Q: What does PBEsol give for Sn4Ni3Pd (Pm, #6) (+3% biaxial strain in the (100) plane, other dimensions held) (remark: doubtful)?
A: The strain-induced change in total energy is 19.78 meV atom⁻¹.